{"compound": "InNZr3", "space_group": "Cmcm, No. 63", "system": "dilute limit of Li doping", "method": "DFT-LDA", "solution energy of Li relative to its pure element [eV]": 0.77, "dissolution energy of lithium at saturation [eV]": 0.85, "ΔV per Li atom [Å³]": -3.8}
{"compound": "TaTe5", "space_group": "Cmcm", "method": "r²SCAN+rVV10", "E_f [eV/atom]": -0.18}